DFT results

## rutile MgF$_{2}$, +2% (110) biaxial strain
r²SCAN results
E(ε) − E(0): 6.749 meV atom⁻¹
mean in-plane stress (negative in compression): 4.784 GPa

## Ga3BAs4 in Cm
AM05 results
cell volume per atom: 20.2 Å^3/atom

## Y$_{6}$As$_{5}$S in C2/m, no. 12, +2% (001) biaxial strain
GGA-PBEsol results
DOS near E$_{F}$ (about ±0.4 eV): 0.172 states/eV per atom
E(ε) − E(0): 8.074 meV atom⁻¹
mean in-plane stress (negative in compression): 2.868 GPa

## RbCuMnTe$_{2}$ in I$\bar{4}$m2, no. 119
WC results
net magnetization: 0.99 μ_B/atom